First-principles data

compound	system	theory	remark	¹⁷O NMR quadrupolar coupling parameter C_Q [MHz]	EFG asymmetry parameter η
amorphous InGaZnO4 quenched at 270 K/ps	O atom (bonded to 2 In, 1 Ga and 1 Zn; 3.18 Å from the defect) at an O vacancy holding one H (charge -1; as H on metal; the missing O was bonded to 2 In, 1 Ga and 1 Zn; nearest metals Ga at 1.8 Å, Zn at 1.9 Å, In at 2.3 Å, In at 3.5 Å and In at 3.6 Å)	r²SCAN	such values missed their lab check; a learned potential made the glass; metals trap two of the electrons, and in HSE06 such forms are almost never as stable as charge +1; includes a lasting rearrangement of the glass	0.87	0.71